DFT results

* Ti4IrNi3 (R-3m), -1.6% biaxial strain in the (0001) plane: r²SCAN DOS within ~0.2 eV of EF 1.099 states/eV per atom, energy difference ΔE with respect to the unstrained lattice 5.245 meV/atom, mean in-plane stress (negative in compression) -3.970 GPa